Simulation summary

## rhombohedral PdMnS2 in R-3m
PBEsol results
remark: doubtful: it relaxed to a cell whose proportions differ from the given one's by over 8%
single-crystal elastic constant C12: 44.93 GPa
single-crystal elastic constant C13: 93.65 GPa
single-crystal elastic constant C33: 422.4 GPa
single-crystal elastic constant C44: 32.12 GPa
max. atomic spin moment ms: 1.940 Bohr magnetons
Poisson's ratio (Hill): 0.316